formula	symmetry	case	method	result	experiment
CoSbS	P213	-	DFT (r2SCAN)	lowest zone-centre optic mode frequency (negative when imaginary) 119.0 1/cm; average lattice thermal conductivity at room temperature 14.09 W/m·K; average κL at room temperature (isotopically pure) 14.23 W/m·K	CoSbS (phase not stated): thermal conductivity = 9.6 W/(m K) (298 K)
monoclinic YNaAs2O7	C2	ε_[100] = +2%, uniaxial	DFT (PBEsol)	average volume per atom 14.5 A^3/atom	-